Simulation summary

the aqueous cleavage of the Si-N bond of Si(NHSiH3)2(NH2)-NH2 (a cluster model of silicon nitride) by HO2⁻ (keeping its O-O bond), 3 further explicit waters, etchant at 1 mol/L, associative path by ωB97M-V/C-PCM//B3LYP-D4 (remark: this method missed its lab check) → relative free energy of the product complex (PC) at 25 °C, with the sum of the isolated reactants set to zero -41.1 kJ/mol
H3PO4-induced B–O bond rupture in aqueous solution for the borosilicate glass model B(OH)2-OSi(OH)3, extra explicit waters: 4, etchant: 1 M, mechanism: associative by ωB97M-V/C-PCM//B3LYP-D4 (remark: this method missed its lab check) → relative free energy of the product complex (PC) at 25 °C, with the sum of the isolated reactants set to zero 36.0 kJ/mol
the aqueous cleavage of the Sn-O bond of Sn(OH)3-OSn(OH)3 (a cluster model of SnO2) by H2SO4, 3 further explicit waters, etchant at 1 mol/L, its parts already together, a path on which the metal first binds the new group by r2SCAN-D4/SMD//B3LYP-D4 (remark: this method missed its lab check; includes the metal's uptake of water; the metal may hold too few waters; forms with a further bridge, which can be much lower, were left out) → relative free energy of the product complex (PC) at 25 °C, with the sum of the isolated reactants set to zero -109.3 kJ/mol
the aqueous cleavage of the Si-O bond of SiF3-OSi(OH)3 (a cluster model of SiO2) by F⁻, 2 further explicit waters, etchant at 1 mol/L, associative path by ωB97M-V/SMD//B3LYP-D4 (remark: this method missed its lab check) → relative free energy of the product complex (PC) at 25 °C, with the sum of the isolated reactants set to zero -48.5 kJ/mol
Y–O bond cleavage in YF2(H2O)-OY(OH)2(H2O) (a cluster model of Y2O3) by HF2⁻ in aqueous solution, 3 added explicit waters, c(etchant) = 1 mol/L, via initial addition of the new group to the metal by ωB97M-V/C-PCM//B3LYP-D4 (remark: this method missed its lab check; includes the metal's uptake of water; the metal may hold too few waters; forms with a further bridge, which can be much lower, were left out) → relative free energy of the product complex (PC) at 25 °C, with the sum of the isolated reactants set to zero -186.4 kJ/mol
In–N bond cleavage in InCl2(H2O)-NH2 (a cluster model of InN) by OH⁻ in aqueous solution, extra explicit H2O: 3, etchant: 1 mol/L, reaction type: hydrolysis by ωB97M-V/C-PCM//B3LYP-D4 (remark: this method missed its lab check; includes the metal's uptake of water; the metal may hold too few waters) → relative free energy of the product complex (PC) at 25 °C, with the sum of the isolated reactants set to zero -44.2 kJ/mol
Hf–O bond cleavage in Hf(OH)F2-OHf(OH)3 (a cluster model of HfO2) by HF2⁻ in aqueous solution, 3 added explicit waters, c(etchant) = 1 mol/L, via initial addition of the new group to the metal by ωB97M-V/C-PCM//B3LYP-D4 (remark: this method missed its lab check; includes the metal's uptake of water; the metal may hold too few waters; forms with a further bridge, which can be much lower, were left out) → relative free energy of the product complex (PC) at 25 °C, with the sum of the isolated reactants set to zero -256.0 kJ/mol
wet-etch reaction in which aqueous HF cleaves the P-O bond of PO(OH)2-OPO(OH)2 (a molecular model of phosphosilicate glass), extra explicit waters: 3, etchant: 1 M, mechanism: associative by ωB97M-V/C-PCM//B3LYP-D4 (remark: this method missed its lab check) → relative free energy of the product complex (PC) at 25 °C, with the sum of the isolated reactants set to zero -46.6 kJ/mol
cleavage of the Si–N bond of SiF2-NH in cyclic SiF2NH(SiH2NH)3, a cluster model for silicon nitride, by aqueous OH⁻, extra explicit waters: 3, etchant: 1 M, mechanism: associative by PBE0-D3(BJ)/SMD//B3LYP-D4 (remark: this method missed its lab check) → relative free energy of the product complex (PC) at 25 °C, with the sum of the isolated reactants set to zero -60.5 kJ/mol
F⁻-mediated Si–Si scission of Si(OH)3-Si(SiH3)(GeH3)2 (a cluster representing SiGe) in aqueous medium, extra explicit waters: 3, etchant: 1 M, mechanism: associative by r2SCAN-D4/SMD//B3LYP-D4 (remark: this method missed its lab check) → relative free energy of the product complex (PC) at 25 °C, with the sum of the isolated reactants set to zero -70.4 kJ/mol
F⁻-induced Si–O bond scission of SiH3-OH in water, extra explicit waters: 3, etchant: 1 M, mechanism: associative by LC-ωPBE-D3(BJ)/SMD//B3LYP-D4 (remark: this method missed its lab check) → relative free energy of the product complex (PC) at 25 °C, with the sum of the isolated reactants set to zero 87.5 kJ/mol
aqueous-phase Si–Si bond scission by water (aided by NH3) in the SiHF2-SiH3 cluster model of Si, extra explicit waters: 3, etchant: 1 M, mechanism: associative by r2SCAN-D4/SMD//B3LYP-D4 (remark: this method missed its lab check) → relative free energy of the product complex (PC) at 25 °C, with the sum of the isolated reactants set to zero -138.2 kJ/mol
In–As bond cleavage in In(OH)2(H2O)-AsH2 (a cluster model of InAs) by HF in aqueous solution, 2 added explicit waters, c(etchant) = 1 mol/L, via initial addition of the new group to the metal by ωB97M-V/C-PCM//B3LYP-D4 (remark: this method missed its lab check; includes the metal's uptake of water; the metal may hold too few waters) → relative free energy of the product complex (PC) at 25 °C, with the sum of the isolated reactants set to zero 15.9 kJ/mol
solution-phase oxidation of the Si-Si linkage of SiF3-SiF3 (a molecular cluster representing silicon) by HO2⁻ in water, extra explicit H2O: 3, etchant: 1 mol/L, reaction type: multistep oxidation by r2SCAN-D4/SMD//B3LYP-D4 (remark: this method missed its lab check) → relative free energy of the product complex (PC) at 25 °C, with the sum of the isolated reactants set to zero -667.6 kJ/mol
the aqueous cleavage of the Ge-O bond of Ge(OH)3-OSiH3 (a cluster model of SiGe's oxide) by HF, 4 further explicit waters, etchant at 1 mol/L, associative path by PBE0-D3(BJ)/SMD//B3LYP-D4 (remark: this method missed its lab check) → relative free energy of the product complex (PC) at 25 °C, with the sum of the isolated reactants set to zero 19.5 kJ/mol
wet-etch scission of the Si-Si bond SiH(OH)-SiH2 within the amorphous-silicon model ring SiH(OH)(SiH2)5 by OH⁻, extra explicit waters: 3, etchant: 1 M, mechanism: associative by r2SCAN-D4/SMD//B3LYP-D4 (remark: this method missed its lab check) → relative free energy of the product complex (PC) at 25 °C, with the sum of the isolated reactants set to zero -95.2 kJ/mol
Si-Si cleavage by OH⁻(aq) in silicon modeled as the Si(OH)3-Si(OH)3 cluster, extra explicit waters: 3, etchant: 1 M, mechanism: associative by ωB97M-V/C-PCM//B3LYP-D4 (remark: this method missed its lab check) → relative free energy of the product complex (PC) at 25 °C, with the sum of the isolated reactants set to zero -171.7 kJ/mol
the aqueous cleavage of the Si-Si bond of SiH(SiH3)(OH)-SiH3 (a cluster model of silicon) by water (helped by NH3), 3 further explicit waters, etchant at 1 mol/L, associative path by LC-ωPBE-D3(BJ)/SMD//B3LYP-D4 (remark: this method missed its lab check) → relative free energy of the product complex (PC) at 25 °C, with the sum of the isolated reactants set to zero -62.4 kJ/mol
H3PO4-assisted Si-O hydrolysis step in aqueous etching of SiO2 (modeled by the SiF3-OSiH3 cluster), extra explicit waters: 3, etchant: 1 M, mechanism: associative by DLPNO-CCSD(T)/CBS//B3LYP-D4 plus ωB97M-V/SMD solvation (remark: this method missed its lab check) → relative free energy of the product complex (PC) at 25 °C, with the sum of the isolated reactants set to zero 34.1 kJ/mol
the aqueous cleavage of the Si-N bond of SiCl(OH)2-NHSiH3 (a cluster model of nitride with leftover Cl) by water (helped by NH3), 3 further explicit waters, etchant at 1 mol/L, associative path by ωB97M-V/C-PCM//B3LYP-D4 (remark: this method missed its lab check) → relative free energy of the product complex (PC) at 25 °C, with the sum of the isolated reactants set to zero -17.2 kJ/mol
Mo–O bond cleavage in MoO2(OH)-OMoO2OH (a cluster model of MoO3) by HF2⁻ in aqueous solution, +1 explicit H₂O, etchant 1 mol/L, metal coordinates the incoming group first by r2SCAN-D4/SMD//B3LYP-D4 (remark: this method missed its lab check; includes the metal's uptake of water; the metal may hold too few waters; with so few waters the separated reactants lie too high, so the etchant seems too reactive; forms with a further bridge, which can be much lower, were left out) → relative free energy of the product complex (PC) at 25 °C, with the sum of the isolated reactants set to zero -50.2 kJ/mol
oxidation of the Si-Si bond in the silicon cluster model Si(SiH3)3-SiH3 by aqueous H2O2/HF, 3 more explicit waters, c(etchant) = 1 mol/L, etchant preassembled, oxidation in multiple steps by ωB97M-V/SMD//B3LYP-D4 (remark: this method missed its lab check) → relative free energy of the product complex (PC) at 25 °C, with the sum of the isolated reactants set to zero -443.7 kJ/mol